rock salt lead telluride / r²SCAN / highest zone-center phonon frequency with LO-TO splitting 115 cm-1 / zone-center LO phonon frequency 115 cm-1; vs measured: zone-centre LO phonon 114 cm⁻¹ (temperature-independent, neutron scattering and tunneling)
yttrium barium copper oxide in Pmmm, #47 / GGA-PBE (remark: the same as without the splitting, since it is a metal in PBE) / highest zone-center phonon frequency with LO-TO splitting 551 cm-1
1T-TiSe2 in P-3m1 / HSE06+D3 (remark: the same as without the splitting, since it is a metal in HSE06+D3) / highest zone-center phonon frequency with LO-TO splitting 339 cm-1
hcp magnesium / vdW-DF2 (remark: the same as without the splitting, since it has no polar mode) / highest zone-center phonon frequency with LO-TO splitting 232 cm-1
413 MAX phase AlN$_{3}$Ti$_{4}$ / optB86b-vdW (remark: the same as without the splitting, since it is a metal in optB86b-vdW) / highest zone-center phonon frequency with LO-TO splitting 613 cm-1
brucite Mg(OH)2 in P-3m1 / r²SCAN+rVV10 / highest zone-center phonon frequency with LO-TO splitting 3844 cm-1
spinel LiTi2O4 in Fd-3m / LAK (remark: the same as without the splitting, since it is a metal in LAK) / highest zone-center phonon frequency with LO-TO splitting 642 cm-1
ilmenite-type cobalt titanate / AM05 (remark: the same as without the splitting, since it is a metal in AM05) / highest zone-center phonon frequency with LO-TO splitting 650 cm-1
rutile tin dioxide / PBE0 / highest zone-center phonon frequency with LO-TO splitting 778 cm-1
B1 lithium chloride / RPBE / highest zone-center phonon frequency with LO-TO splitting 368 cm-1 / zone-center LO phonon frequency 368 cm-1; vs measured: zone-centre LO phonon 398 cm⁻¹ (NaCl type, infrared reflectivity oscillator fit)
rock salt strontium oxide in Fm$\bar{3}$m, #225 / HSE / highest zone-center phonon frequency with LO-TO splitting 474 cm-1 / zone-center LO phonon frequency 474 cm-1; vs measured: zone-centre LO phonon 14.47 THz (rock salt, 300 K, inelastic neutron scattering)
lithium metagermanate in Cmc2$_{1}$, #36 / HSE / highest zone-center phonon frequency with LO-TO splitting 912 cm-1
ilmenite nickel titanate in R$\bar{3}$, #148 / PBE0 / highest zone-center phonon frequency with LO-TO splitting 796 cm-1
diamond cubic Si in Fd-3m / HSEsol / highest zone-center phonon frequency with LO-TO splitting 532 cm-1; vs measured: zone-centre LO phonon 526 cm⁻¹
chalcopyrite zinc germanium phosphide / GGA-PBE / highest zone-center phonon frequency with LO-TO splitting 380 cm-1
rubidium iron molybdate in P$\bar{3}$m1, #164 / GGA-PBE / highest zone-center phonon frequency with LO-TO splitting 933 cm-1
zinc-blende ZnS in F-43m / PBE0 / highest zone-center phonon frequency with LO-TO splitting 347 cm-1 / zone-center LO phonon frequency 347 cm-1; vs measured: zone-centre LO phonon 350 cm⁻¹ (zincblende, 298 K, Raman scattering)
InTe in Fm-3m / LDA (remark: the same as without the splitting, since it is a metal in LDA) / highest zone-center phonon frequency with LO-TO splitting 92.9 cm-1
beta-manganese sulfide in F$\bar{4}$3m, #216 / r²SCAN (remark: with HSE06's ε∞) / highest zone-center phonon frequency with LO-TO splitting 349 cm-1 / zone-center LO phonon frequency 349 cm-1
sylvanite AgAuTe$_{4}$ / revTPSS (remark: the same as without the splitting, since it is a metal in revTPSS) / highest zone-center phonon frequency with LO-TO splitting 170 cm-1
rock salt silver fluoride in Fm$\bar{3}$m, #225 / r²SCAN+D4 (remark: the same as without the splitting, since it is a metal in r²SCAN+D4) / highest zone-center phonon frequency with LO-TO splitting 200 cm-1; vs measured: zone-centre LO phonon 9.6 THz (NaCl structure)
AlCNb$_{2}$ MAX phase / r²SCAN+D3 (remark: the same as without the splitting, since it is a metal in r²SCAN+D3) / highest zone-center phonon frequency with LO-TO splitting 643 cm-1
pyrochlore neodymium zirconate / r²SCAN+D4 / highest zone-center phonon frequency with LO-TO splitting 757 cm-1
zircon-type scandium phosphate in I4$_{1}$/amd, #141 / r²SCAN0 / highest zone-center phonon frequency with LO-TO splitting 1252 cm-1
zinc tungstate in P2/c, #13 / r²SCANh / highest zone-center phonon frequency with LO-TO splitting 922 cm-1
lime (calcium oxide) / HSE06+D3 / highest zone-center phonon frequency with LO-TO splitting 592 cm-1 / zone-center LO phonon frequency 592 cm-1; vs measured: zone-centre LO phonon 577 cm⁻¹
rubidium cobalt fluoride in Pm$\bar{3}$m, #221 / PBEsol, harmonic, on the crystal relaxed again in that / highest zone-center phonon frequency with LO-TO splitting 449 cm-1
ferroelectric sodium nitrite / RPBE / highest zone-center phonon frequency with LO-TO splitting 1298 cm-1
tetragonal barium molybdate / PBE+D3 / highest zone-center phonon frequency with LO-TO splitting 888 cm-1
delafossite CuFeO2 in R-3m / optB88-vdW (remark: the same as without the splitting, since it is a metal in optB88-vdW) / highest zone-center phonon frequency with LO-TO splitting 664 cm-1
α-potassium bifluoride in I4/mcm, #140 / r²SCAN+D4 / highest zone-center phonon frequency with LO-TO splitting 1704 cm-1
c-zirconia / r²SCAN0 / highest zone-center phonon frequency with LO-TO splitting 701 cm-1 / zone-center LO phonon frequency 701 cm-1; vs measured: zone-centre LO phonon 680 cm⁻¹ (fluorite)